Computed values

Calculations on the gas-phase ion-pair formation e⁻ + TiCpF2 → TiCpF⁺ + F⁻ + e⁻ with r²SCAN-D4//ωB97X-D3(BJ) (remark: not checked against measurements) yield a thermochemical threshold at 0 K of 9.40 eV. With LAK on r²SCAN geometries, we obtain for heavily Si-doped ZnO (P6₃mc) at a doping level of 8.8×10²⁰ cm⁻³ (2.08% of Zn replaced) (periodically repeated neutral dopants, lattice constants fixed at the undoped r2SCAN values, no SOC) (remark: the same calculation in HSE06 missed its lab check) an ε_F − ε_v of 2.828 eV, an absorption-edge blueshift of 1.544 eV, an electron Drude effective mass of 0.526 m0 and a Drude plasma frequency of 2.15 eV. With LC-ωPBE-D3(BJ)/SMD//B3LYP-D4, we obtain for solution-phase Ge–H scission by HF (germanium model cluster GeH(GeH3)2–H, water as solvent) (4 additional explicit water molecules, 1 M etchant, direct pathway without adduct formation) (remark: this method missed its lab check; ωB97M-V's barriers for Ge and SiGe are far above those from measured etch rates) a maximum Gibbs energy rise from the reactants or any minimum to a later transition state at 25 °C of 145.5 kJ/mol and a base-10 logarithm of the per-bond Eyring rate in s⁻¹ at 25 °C and an etchant concentration of 1 mol L⁻¹ of -12.7. With DFT (r2SCAN), we obtain for a Zn atom (bonded to 4 O; 2.54 Å from the defect) at interstitial H (charge -1; as a hydroxyl; nearest metals Ga at 2.5 Å, Zn at 2.5 Å, In at 2.6 Å, In at 2.6 Å and Zn at 3.3 Å) in amorphous InGaZnO4 cooled from the melt at 3 K/ps (remark: such values missed their lab check; a learned potential made the glass; it may ionize in a larger cell; metals trap two of the electrons, and in HSE06 such forms are almost never as stable as charge +1) a zinc-67 quadrupolar coupling C_Q of 25.7 MHz and a quadrupole asymmetry parameter η of 0.03.